BaGaAlSeS3 in Aem2 was studied in GGA-PBEsol, where its bulk modulus equals 34 GPa.
Silver incorporated on the copper sublattice in YbCuSb in P6₃/mmc (1-in-8 replacement) was studied in HSE06 (remark: doubtful: it includes the strain energy of another functional's geometry), where its substitution energy equals 0.18 eV.
A 2D form of ZrTi₂Sn₂S₁₀ in C2/m (layer count 2) was studied in HSE06+D3(BJ), where its electron affinity equals 5.71 eV.
Within GGA-PBEsol, the (10-10) face of CaCuBi in P-62m (6.2 Å thin film) is found to have a surface energy of 0.85 J/m2.
The (110) face of CsCl-type GdCu (9.7 Å thin film) was studied in GGA-PBEsol, where its work function equals 3.11 eV.
A neutral cadmium vacancy defect in Rb₂Cd₂OSe₂ in C2/m (28-atom host supercell) was studied in GAM (remark: doubtful: the moment doesn't fit the electron count, so bands are partly filled on this k-mesh), where its net spin moment of the cell equals 1.326 μB and its largest spin moment on one atom equals 0.518 μB.
Within GGA-PBEsol, a neutral molybdenum vacancy defect (next to 2 Mo and 6 Nb) in Nb₂Mo₃ in R-3m (35-atom host supercell) is found to have a density of states within about 0.4 eV of the Fermi level of 0.664 states/eV per atom.
Lead incorporated on the aluminum sublattice in Y₃AlN in Pm-3m (1-in-7 replacement) was studied in r²SCAN, where its lattice constant a equals 4.774 Å, its mean distance from the doped site to its 12 nearest neighbours equals 3.412 Å and its change in volume per atom equals 0.303 %.
Within HSE06, silver incorporated on the germanium sublattice in PdNiGe in P4/nmm (1-in-8 replacement) is found to have a density of states within about 0.4 eV of the Fermi level of 0.217 states/eV per atom.
A neutral Ga-on-As antisite (site 3 of 5) in Ga7PAs5Sb in Cm (42-atom cell) was studied in r²SCAN, where its mean outward shift of the defect site's first shell of neighbours equals -0.025 Å and its largest shift of a host atom equals 0.054 Å.
Within HSE06, TaNb₆In in Pm-3 is found to have a density of states within about 0.4 eV of the Fermi level of 0.762 states/eV per atom.
Germanium incorporated on the zinc sublattice (6-fold site) in Hf₃Zn₃N in Fd-3m (1-in-12 replacement) was studied in r²SCAN, where its substitution energy equals 0.00 eV.
InAlBP₃ in Imm2 was studied in LDA (remark: doubtful: it includes the strain energy of another functional's geometry), where its formation energy equals -0.14 eV/atom.
Antimony incorporated on the tin sublattice in Al₂SnWO₈ in Cm (1-in-4 replacement) was studied in r²SCAN, where its net spin moment of the cell equals 1 μB and its largest spin moment on one atom equals 0.361 μB.
Mg₇BiTe₈ in P-4m2 (well-separated dopants) was studied in r²SCAN, where its net spin moment of the cell equals 2 μB and its largest spin moment on one atom equals 0.412 μB.
Within r²SCAN, Ba₂AgCu₃As₄ in P-4m2 is found to have a lattice constant a of 4.496 Å and a lattice constant c of 10.27 Å.
Boron incorporated on the copper sublattice in 2H-CuAlO₂ in P6₃/mmc (1-in-8 replacement) was studied in HSE06, where its theoretical widest gap near the Fermi level equals 2.039 eV and its theoretical gap between filled and empty levels equals 2.039 eV.
Within PET-OMat-S (machine-learned potential), the (100) face of BaNi₂Ga₂ in I4/mmm (6.2 Å thin film) is found to have a surface energy of 0.75 J/m2.
Within GGA-PBEsol, oxygen incorporated on the chlorine sublattice (site 1 of 2) in Cs₄AuHCl₂ in P2/m (1-in-8 replacement) is found to have a substitution energy of 3.00 eV.
Within HSE06, the (10-11) face of Ni₃Sn₂ in R-3m (8.8 Å thin film) (remark: doubtful: it includes the strain energy of another functional's geometry) is found to have a surface energy of 1.28 J/m2.
Within r²SCAN, the neutral boron interstitial in Y₃Au₂Al in P4/mmm (24-atom host supercell, chemical potentials taken from the elemental phases) is found to have a formation energy of 0.79 eV.
Within revTPSS, SrZn₄O₅ in C2/m (remark: doubtful: it includes the strain energy of another functional's geometry) is found to have a formation energy of -1.55 eV/atom.
A neutral Mn-on-Ti antisite in TiMoMn4 in F-43m (24-atom cell, from the pure elements) was studied in SOGGA, where its formation energy equals 0.84 eV.
Y4As2PSb in Cmmm was studied in PET-MAD-S 1.6 (machine-learned potential), where its formation energy equals -1.72 eV/atom.
ordered Li₀.₅Na₀.₅PbBr₂.₅Cl₀.₅ in P1 was studied in rev-vdW-DF2 (remark: doubtful: it includes the strain energy of another functional's geometry), where its energy of mixing from LiNaPb2Cl6 and LiNaPb2Br6 in the R3 structure equals 0.914 meV/atom.
Hf₂Pt₃S₇Se₃ in Cm was studied in r2SCAN+D3(BJ), where its lattice constant a equals 22.52 Å, its lattice constant b equals 3.610 Å, its lattice constant c equals 8.131 Å, its density equals 7.232 g/cm³, its mean distance to the nearest neighbour equals 2.450 Å and its β of the conventional cell equals 102.9 °.
A neutral N interstitial in Zr10In3Bi3 in P-62m (32-atom cell) was studied in r²SCAN, where its largest shift of a host atom equals 0.200 Å.
Within LDA, the (100) surface of Rb3AuSn4 in Pmmn (10.6 Å film) (remark: doubtful: it includes the strain energy of another functional's geometry) is found to have a surface energy of 0.30 J/m2.
Lanthanum incorporated on the calcium sublattice (next to 8 Ag) in Ca₃Ag₂Ga in P4/mmm (with 8.33% lanthanum) was studied in r2SCAN+SOC (remark: doubtful), where its density of states within about 0.4 eV of the Fermi level equals 0.629 states/eV per atom.
The (101) face of Sc₃Au₂Cu in P4/mmm (6.3 Å thin film) was studied in r2SCAN+SOC, where its density of states within about 0.2 eV of the Fermi level equals 0.753 states/eV per atom.
The (100) face of Rh₂Ge in Pnma (8.1 Å thin film) was studied in HISS, where its work function equals 4.60 eV.
Within r²SCAN, a (100) film of LaRhSb2 (about 13 Å thick (on the ordered crystal's own axes), with Ce for the outermost La) is found to have a theoretical band gap of 0.00 eV.